Simulation summary

At the transition-state theory with Eckart tunneling on PBE0-D3(BJ)//ωB97X-D3(BJ) level, the gas-phase protolysis Ta(CH3)3Cl2 + CH3CH2OH → Ta(CH3CH2O)(CH3)3Cl + HCl (remark: the same calculation in ωB97M-V missed its lab check on rates) shows a common logarithm of the high-pressure limiting rate coefficient in cm³ molecule⁻¹ s⁻¹ at 100 °C of -17.4, a common logarithm of the high-pressure limiting rate coefficient in cm³ molecule⁻¹ s⁻¹ at 200 °C of -16.9, a common logarithm of the high-pressure limiting rate coefficient in cm³ molecule⁻¹ s⁻¹ at 300 °C of -16.5 and a common logarithm of the high-pressure limiting rate coefficient in cm³ molecule⁻¹ s⁻¹ at 400 °C of -16.2.

According to r²SCAN ΔSCF on r²SCAN+rVV10 geometries, a surface O atom (bonded to 3 Zn, and to Ga of the adsorbate; 0.1 Å above the adsorbate-free surface's top heavy atom; one of 2 alike) beside the adsorbed product of the step GaMe3 → GaMe2* + Me* on bare wurtzite ZnO(10-10) surface (coverage 0.75 per nm²) (remark: its lab check passed, but had no case like this; the product may have lower forms) has an O 1s BE (vs. E_vac of the adsorbate-free surface, one-point calibration to experiment) of 535.26 eV, a ΔBE(O 1s) vs. the substrate peak of -0.21 eV, an O 1s CLS in the initial-state approximation, relative to the substrate peak of -0.26 eV and a screening component of the substrate-referenced oxygen 1s binding-energy shift of 0.05 eV.

According to PBEsol on r²SCAN geometries, Mn diffusion by exchange with a vacancy in MoC [P-6m2] (on Mo's site, paired with a vacancy of Mo) (remark: the same calculation in r2SCAN missed its lab check) has an activation energy of diffusion at a fixed vacancy concentration of 3.20 eV.

At the HSE06 on r²SCAN geometries level, an In atom (bonded to 5 O; to 6 O without the defect; 2.72 Å from the defect) at interstitial H (charge -1; as H on metal; nearest metals In at 1.8 Å, Ga at 1.9 Å, Ga at 2.6 Å, In at 2.7 Å and Ga at 3.2 Å) in a-InGaO (In:Ga = 1:2) (remark: such values missed their lab check, which had only other elements; a learned potential made the glass; usually not the lowest form at this charge) shows a quadrupole coupling constant C_Q of ¹¹⁵In of 272 MHz.

At the r²SCAN level, SiO2 [P41212] (α-cristobalite structure, in tension along [001], other stresses relaxed) (remark: past the first instability in r2SCAN) shows a strain perpendicular to both the pulling direction and [100] at 16.2% axial extension of 1.9 %, a strain perpendicular to both the pulling direction and [100] at 17.5% axial extension of 1.4 %, a strain perpendicular to both the pulling direction and [100] at 20% axial extension of 0.5 %, a strain perpendicular to both the pulling direction and [100] at 22.5% axial extension of -0.4 %, a strain perpendicular to both the pulling direction and [100] at 25% axial extension of -1.2 % and a strain perpendicular to both the pulling direction and [100] at 27.5% axial extension of -2.0 %.

According to HSE, Cr_i diffusion in rhombohedral LaAlO3 [R-3c] (path: the lowest for long-range travel, charge +2) (remark: rough, as the host's stress is far from linear; a rival form or path lies close; the supercell may bias an open shell's anisotropy; not checked against measurements) has a biaxial strain sensitivity of the activation energy for migration, (001) plane, tension positive of -265 meV/%, a minimum strain derivative of the migration barrier over orientations, uniaxial stress along [100] (tensile strain positive) of -381 meV/% and a (∂E_m/∂ε)_max over orientations, uniaxial stress along [100], tension positive of 103 meV/%.

According to HSE06 ΔSCF on r²SCAN+rVV10 geometries, a C atom (bonded to H and 2 C; one of 3 alike) of intact adsorbed pyridine on bare a-InGaZnO4 surface (coverage 0.86 per nm²) (remark: not checked against measurements; one small patch, and a learned potential made the glass) has a ΔE_B(C 1s) vs. C bonded to H and 2 C in pyridine gas, averaged over 3 such atoms of 0.71 eV.

At the PBEsol ΔSCF on r²SCAN+rVV10 geometries level, a surface Si atom (bonded to N and 2 Si, and to F of the adsorbate; 1.7 Å below the adsorbate-free surface's top heavy atom) beside reacted SF6 (split into F4S (with no bond to the surface) and 2 × F (on Si)) on (2×1)-reconstructed Si(100) surface with one Si–NH2 and one Si–H per dimer, all Si–NH2 on the same side of the row (coverage 0.85 per nm²) (remark: its lab check passed, but had no case like this; other products may be lower) shows a Si 2p3/2 BE (vs. E_vac of the adsorbate-free surface, one-point calibration to experiment) of 104.95 eV and a ΔBE(Si 2p3/2) vs. the substrate peak of 1.56 eV.

According to ωB97M-V/SMD//B3LYP-D4, neutral Ge–O bond hydrolysis in Ge(OH)3–OGe(OH)3 (GeO2 cluster model) in water (6 further explicit waters, in pure water, associative path) (remark: this method missed its lab check) has a ΔG of the reactant complex vs. separated reactants (25 °C) of 0.9 kJ mol⁻¹, a G(TS1) − G(separated reactants) for Ge–O formation at 25 °C of 16.1 kJ mol⁻¹, a G(first intermediate, adduct) − G(separated reactants) at 25 °C of 14.7 kJ mol⁻¹, a G(INT2, adduct) − G(separated reactants) at 25 °C of 40.4 kJ mol⁻¹, a relative Gibbs energy of intermediate 3 (adduct, 25 °C, separated reactants = 0) of 24.3 kJ mol⁻¹ and a Gibbs free energy of the fourth transition state (Ge-O bond cleavage) relative to the separated reactants at 25 °C of 26.2 kJ mol⁻¹.

According to r²SCAN on HSE06 geometries, the Ta–Zr complex (Ta_Hf–Zr_Hf) in monoclinic HfO2 (charge -1, spin 1, about C1 symmetry, nucleus: Zr with 7 O at 2.06 to 2.29 Å, part of the defect, 3.33 Å from the atom with the most spin) (remark: not checked against measurements) has a ⁹¹Zr quadrupole coupling constant C_Q of -15.7 MHz.

At the DD-r²SCAN level, substitutional Cl on the O site in baddeleyite (ZrO2) (on the O site with 3 Zr neighbours at a mean 2.09 Å, net spin 1 μB at charge 0 and 0 μB at charge -1) shows a (−1/0) defect level above the top of the valence band of 5.62 eV and a (−1/0) defect level below the bottom of the conduction band of 0.39 eV.

At the r²SCAN level, an O atom (bonded to 3 In and 1 Zn at 2.10 to 2.19 Å) in a-InZnO (In:Zn = 2:1) (defect-free, quenched sample 5) (remark: such values missed their lab check; a learned potential made the glass) shows a ¹⁷O NMR quadrupolar coupling parameter C_Q of 2.14 MHz and a quadrupole asymmetry parameter η of 0.32.

At the PBEsol on HSE06 geometries level, the Fe–S complex (Fe_Ga–S_N) in GaN (charge 0, spin 2, about Cs symmetry, nucleus: S with 3 Ga at 2.23 to 2.24 Å and 1 Fe at 2.29 Å, part of the defect, 2.29 Å from the atom with the most spin) (remark: the isotropic part lacks core polarization) shows an isotropic ³³S hyperfine constant of 13.3 MHz and a uniaxial hyperfine constant (A∥ − a)/2 of sulfur-33 of 1.42 MHz.

At the ωB97M-V/SMD//B3LYP-D4 level, the third transition state in the aqueous cleavage of the Ga-P bond of Ga(OH)2(H2O)-PH2 (a cluster model of GaP) by H3PO4 (2 further explicit waters, etchant at 1 mol/L, a path on which the metal first binds the new group; at this point: Ga-P breaks) shows a Wiberg bond index of the Ga–P bond to the leaving group of 0.23, an IAO atomic charge at the Ga centre of 1.31 e and an intrinsic atomic orbital (IAO) charge of the departing phosphorus of 0.12 e.

At the HSE level, the Sn–vacancy complex (Sn_Ga–V_Ga) in GaAs (charge 0, spin 1, about Cs symmetry, nucleus: As with 3 Ga at 2.44 to 2.46 Å, with the most spin) (remark: probably depends on the cell's size) shows an integrated spin magnetization in the atom's Voronoi volume of 0.406 electrons, a s contribution to the site's PAW-sphere spin magnetisation of 0.019 electrons and an atomic p spin population ρ_p (PAW sphere) of 0.206 electrons.

At the HSE level, the Mg–Mg complex (Mg_Si–Mg_Si) in 4H-SiC (4H polytype, charge 0, spin 2, on the hexagonal site of Si and the quasi-cubic site of Si, about C1 symmetry) (remark: such values missed their lab check; a state with opposed spins is lower; the ground state is unsure; not corrected for spin contamination; values under 150 MHz may be the supercell's) shows a D_SS of 483 MHz and a magnitude of the zero-field splitting parameter E (spin-spin contribution only) of 13 MHz.

According to HSE06 on r²SCAN geometries, an In atom (bonded to 5 O at 2.08 to 2.18 Å) in amorphous In-Ga-Zn oxide (In:Ga:Zn = 2:3:1) (defect-free, quenched sample 7) (remark: such values missed their lab check, which had only other elements; a learned potential made the glass) has a quadrupole coupling constant C_Q of ¹¹⁵In of 263 MHz.

At the rev-vdW-DF2 level, F in-diffusion at Al/Ru-terminated RuAl(110) (the most weakly bound atom of an adsorbed layer of 5.3 F atoms/nm² (4 per cell), with the others left on the surface, from its most stable site on the surface to that up to 2.15 Å deep) (remark: not checked against measurements) shows an overall classical barrier height (ZPE excluded) of 3.98 eV, a barrier zero-point correction ΔZPE of 0.01 eV and a kinetic prefactor (300 °C) of 9.9e+11 s⁻¹.

According to r²SCAN+rVV10//rev-vdW-DF2, the reaction Al(C2H5)3* → Al(C2H5)2* + C2H5* on Al/Ni-terminated NiAl(110) precovered with 2.4 dmap per nm² (1.64 nm² cell, dmap: 1-dimethylamino-2-propoxide) (remark: the same calculation in rev-vdW-DF2 missed its lab check on clean surfaces' barriers; it may split as it lands; the layer has a lower arrangement that the search missed; the saddle has no imaginary mode on a rigid slab) has an activation barrier relative to the adsorbed reactant of 0.56 eV.

At the ωB97M-V/C-PCM//B3LYP-D4 level, the aqueous cleavage of the Si-Sb bond of SiH2(OH)-SbH2 (a cluster model of antimony-doped silicon) by F⁻ with NH4⁺ (3 further explicit waters, etchant at 1 mol/L, its parts already together, associative path) (remark: this method missed its lab check; the vibrations don't confirm a saddle) shows an overall free-energy barrier ΔG‡ (25 °C, largest climb from the reactants or any earlier minimum) of 38.3 kJ mol⁻¹ and a log10 of the Eyring rate constant per bond (s⁻¹) at 25 °C and 1 M preassociated etchant of 6.1.

At the harmonic transition-state theory on RPBE//rev-vdW-DF2 level, the reaction HCOOH* → CHOH* + O* on Ru(0001) precovered with 1.3 dmbd per nm² (1.59 nm² cell, dmbd: 2,3-dimethylbutadiene) shows a log10(k_f/s⁻¹) at 200 °C of 2.4, a log10(k_f/s⁻¹) at 300 °C of 4.1 and a log10(k_f/s⁻¹) at 400 °C of 5.3.

According to r²SCAN+rVV10, an N atom (bonded to 2 C and Ge; N-C 1.44 to 1.45 Å, N-Ge 1.82 Å; one of 2 alike) of intact adsorbed Ge(NMe2)4 on pristine Cu(111) (coverage 1.14 per nm²) has a height relative to the topmost heavy atom of the surface before adsorption of 4.0 Å.

At the r²SCAN level, vacancy-mediated Fe diffusion on the Y sublattice in bixbyite Y2O3 (path: the lowest for long-range travel, charge -3) (remark: not checked against measurements) shows a barrier height for migration of 2.30 eV.

At the r²SCAN+rVV10 on rescaled r²SCAN geometries level, interstitial P in CoSi [P213] (most stable site, P takes a site of Si and pushes that atom out, P next to 6 Co and 2 Si, one Si atom moved from its own site to a site of Co, host Co displaced off the lattice sites, P taken from PH3 with release of H2) (remark: not checked against measurements) shows a solution energy without ZPE correction of 5.80 eV and a zero-point-corrected dissolution energy (zero-point term from r²SCAN) of 5.64 eV.

According to r²SCAN+rVV10, a Ge atom (in GeH; bonded to H, and to 3 Pt of the surface) of reacted GeH4 (split into GeH (on Pt) and 3 × H (on Pt)) on pristine Pt(111) (coverage 0.94 per nm²) (remark: other products may be lower) has a bond distance R(Ge–H) of 1.53 Å, a Ge–Pt(surf) bond length of 2.37 Å and a height relative to the topmost heavy atom of the surface before adsorption of 1.8 Å.

According to r²SCAN+rVV10, the amorphous Si2N2O slab with 1.7 NH2, 3.4 OH and 3.4 NH per square nanometre, after adsorbing 3.4 HCl per square nanometre (1.18 nm² cell) (remark: a rebuilt layer, which a real surface needn't reach; one patch of a glass that a learned potential made; the starting surface has a lower form) has a shift of the vacuum level from the unmodified surface, relative to the potential deep in the slab of 0.84 eV.

According to LAK on r²SCAN geometries, a Zn atom (bonded to 4 O; 3.03 Å from the defect) at an O vacancy (charge +2; the missing O was bonded to 4 Zn; nearest metals Zn at 1.5 Å, Zn at 1.9 Å, Zn at 2.8 Å, Zn at 2.9 Å and Zn at 3.0 Å) in a-InZnO (In:Zn = 1:3) (remark: such values missed their lab check; a learned potential made the glass; includes a lasting rearrangement of the glass) has a ⁶⁷Zn quadrupole coupling constant (C_Q) of 26.1 MHz.

At the r²SCAN+rVV10 level, a single Mo adatom on Al(111) with Ta in a quarter of its top layer (remark: not checked against measurements; the added element's arrangement is assumed) shows an adatom migration barrier for hopping in the most favourable direction of 0.653 eV and a surface exchange barrier of 1.087 eV.

At the HSE06 on r²SCAN geometries level, an O atom (bonded to 4 Zn at 1.86 to 2.08 Å) in a-GaZnO (Ga:Zn = 1:2) (defect-free, quenched sample 6) (remark: such values missed their lab check; a learned potential made the glass) shows a ¹⁷O NMR quadrupolar coupling parameter C_Q of 3.60 MHz.

According to r²SCAN, Y migration by the vacancy mechanism in Re [P63/mmc] (on Re's site, paired with a vacancy of Re) (remark: this method missed its lab check on differences between solutes; may not be converged with the cell's size) has an intrinsic diffusion activation energy (equilibrium vacancies) of 3.97 eV and an activation energy of diffusion at a fixed vacancy concentration of 0.72 eV.

According to r²SCAN+rVV10//rev-vdW-DF2, the reaction SiHCH3* → CH3* + SiH* on Mo/Si-terminated tetragonal MoSi2(110) (remark: the same calculation in rev-vdW-DF2 missed its lab check) has an activation barrier relative to the adsorbed reactant of 1.09 eV.

At the r²SCAN level, an In atom (with a share of the trapped electrons; neighbours O at 2.12, 2.22 and 2.29 Å; nearest metal Ga at 2.73 Å; 1.62 Å from the defect) at an O vacancy holding one H (charge -1; as H on metal; the missing O was bonded to 2 In and 1 Ga; nearest metals Ga at 1.6 Å, In at 1.6 Å, In at 2.8 Å, Ga at 3.2 Å and Zn at 3.5 Å) in amorphous In-Ga-Zn-O (In:Ga:Zn = 2:1:2) (remark: such values missed their lab check, which had only other elements; a learned potential made the glass; it may ionize in a larger cell; metals trap two of the electrons, and in HSE06 such forms are almost never as stable as charge +1) shows a quadrupole coupling constant C_Q of ¹¹⁵In of -394 MHz and a quadrupole asymmetry parameter η of 0.24.